Computed values

Crystal	Symmetry	Method	Result
rhombohedral CrSiSe3	R-3, no. 148	r2SCAN+rVV10	bulk modulus 37 GPa
LaPO4	P21/c	r²SCAN	electrons per atom (filled shells, O 2p) 4.9; band centre from the valence band top (filled shells, O 2p) -2.44 eV